Calculated properties

Ta3NbSe8 in R3m by rVV10 (remark: doubtful: the cell and its end members may not have kept one structure) -> energy of mixing ΔE_mix (reference states: TaSe2 and NbSe2, both in space group R3m) -2.808 meV per atom